Simulation summary

With r²SCAN+rVV10, we obtain for Ba₂GaGeN (P2₁/m, monoclinic) (at T = 300 K) a frequency below which phonons contribute 50% of κ_L in 100 nm grains of 49 cm^-1 and a frequency below which phonons contribute 90% of κ_L in 100 nm grains of 110 cm^-1.

With r2SCAN, we obtain for hexagonal RbZnF₃ (at T = 300 K) a frequency below which phonons contribute 50% of κ_L in 100 nm grains of 54 cm^-1 and a frequency below which phonons contribute 90% of κ_L in 100 nm grains of 167 cm^-1.

With r2SCAN, we obtain for Ba2La3Si3O12F (P63/m) (at 300 K) a frequency below which phonons contribute 50% of κ_L in 100 nm grains of 49 cm^-1 and a frequency below which phonons contribute 90% of κ_L in 100 nm grains of 162 cm^-1.

Calculations on Ba2LuFeO6 (Fm-3m) (at 600 K) with r²SCAN+U yield a frequency below which phonons contribute 50% of κ_L in 100 nm grains of 77 cm^-1 and a frequency below which phonons contribute 90% of κ_L in 100 nm grains of 229 cm^-1.